| compound | system | functional | remark | ΔETS relative to the clean surface (gas-phase reference for both) [eV] |
|---|---|---|---|---|
| the reaction Mo(CH2CHCHCH2)3* → Mo(CH2CHCHCH2)2(CH2CHCHCH)* + H* on Mo(110) precovered with 9.1 NH per nm² | 1.75 nm² cell | optB88-vdW//rev-vdW-DF2 | the same calculation in rev-vdW-DF2 missed its lab check on clean surfaces' barriers; the layer has a lower arrangement that the search missed; the barrier may be too low, as DFT didn't follow the whole path; it binds differently on the clean surface | 5.45 |
| reaction Rh(C2H4)2(acac)* → Rh(CH3C(O)CHC(CH2)O)(C2H4)2* + H* on Rh(111) precovered with 6.4 CH3 per nm² | 1.57 nm² cell, acac: acetylacetonate | rev-vdW-DF2 | this method missed its lab check on clean surfaces' barriers; the barrier may be too high, as the path starts above the reactants' lowest state; it binds differently on the clean surface | 2.13 |